Ba₂PtAl(112̄0) surface in R3m, 8.9 Å film
functional: LDA
density of states within about 0.2 eV of the Fermi level: 0.850 states/eV per atom

TiIrO4 in Pmn21
functional: r2SCAN+D3(BJ)-ATM
remark: doubtful: the average over energy may be far from the value at the Fermi level itself, and can even change the other way
density of states within about 0.4 eV of the Fermi level: 0.311 states/eV per atom

CsHO(100) surface in Pnma, 4.4 Å film
functional: GGA-PBEsol
electron affinity: 0.86 eV

Nb₃V₂C₂N₃ in P3m1, neutral vacant Nb site (site 3 of 3), 40-atom cell
functional: HSE06
density of states within about 0.4 eV of the Fermi level: 0.297 states/eV per atom

CrTi₂NbN₄ in R3m, neutral interstitial N, 32-atom cell
functional: r2SCAN+rVV10
density of states within about 0.4 eV of the Fermi level: 0.354 states/eV per atom
spin polarisation near the Fermi level: 10.06 %
largest spin moment on one atom: 2.343 μB

TiSi2-type RuAl₂, Tc-for-Ru substitution, 1 in 8
functional: r2SCAN+SOC
calculated gap between filled and empty levels: 0.000 eV

MgCdZn₂Te₄ in I4̄
functional: GGA-PBEsol
calculated widest gap near the Fermi level: 1.313 eV
calculated gap between filled and empty levels: 1.313 eV

Nb₄InC₂P in P6̄m2
functional: r²SCAN
volume: 14.8 Å³ per atom